Computed values

## monoclinic hafnium dioxide, As at the Hf position (As_Hf), charge state -1
r2SCAN results
on-site force constant of As along the softest direction: 17.6 eV/Å²
intermediate principal value of the onsite force-constant tensor Φ_ii of the arsenic atom: 20.5 eV/Å²
on-site force constant of As along the stiffest direction: 24.2 eV/Å²